r2SCAN meta-GGA run on initially bare amorphous HfO2, then modified (added HBr: 7.5 per nm²), recoil ejection of HfBr3 from the surface, kick along the outward normal to the group HfBr3 as a whole, which has 2 Hf-Br and 1 Hf-O bonds to the surface and whose Hf lies 1.29 Å below the highest atom, 1.19 nm² cell at 0 K (remark: a learned potential made the glass; on a coarse k-mesh that may miss the band edges) finished: calculated bandgap (E_g) of the slab model before recoil momentum is imparted = 3.97 eV